First-principles data

formula & case & theory & remark & energy relative to Ab Bc stacking [meV per unit cell] & distance from the top atomic plane of the lower layer to the bottom atomic plane of the upper layer [Å] \\
\hline
a parallel bilayer of BN in Ab Ab stacking & at +4% biaxial strain, sites lettered from the bottom, anions in capitals & LDA & not checked against measurements & 31.22 & 3.621 \\